1. ordered Sr0.5Ca0.5Br (R-3m, no. 166), uniaxial strain ∥ [1-100]: -3%: HSE06 lowest optical phonon at the zone centre (negative if imaginary) 24.57 cm⁻¹
2. white tin (Sn), +1.6% biaxial strain in (100), no Poisson relaxation: LDA lowest optical phonon at the zone centre (negative if imaginary) 47.08 cm⁻¹
3. ordered In0.25Al0.75P0.5Sb0.5 (P-4m2, no. 115): PET-OMat-S (machine-learned potential) lowest optical phonon at the zone centre (negative if imaginary) 57.02 cm⁻¹
4. TiCu2Al (Fm-3m, no. 225), uniaxial ε_[110] = +3%, ε_⊥ = 0: GGA-PBEsol lowest optical phonon at the zone centre (negative if imaginary) 122.5 cm⁻¹